Task: estimate the LAK ΔSCF on r²SCAN geometries result for an O atom (neighbours Ga at 1.87 Å (which has 4 O), Ga at 1.94 Å (5 O), Zn at 1.99 Å (6 O), Ga at 2.17 Å (4 O); 2.43 Å from the defect) at interstitial H (charge -1; as H on metal; nearest metals Ga at 1.6 Å, Ga at 2.2 Å, In at 2.2 Å, Ga at 2.8 Å and Zn at 3.0 Å) in amorphous InGaZnO4 (cooled at 270 K/ps) (remark: not checked against measurements; a learned potential made the glass; usually not the lowest form at this charge; without the cell's charged background, about 0.2 eV higher per unit of positive charge).
Answer: O 1s BE shift vs. mean O BE of the defect-free film 0.17 eV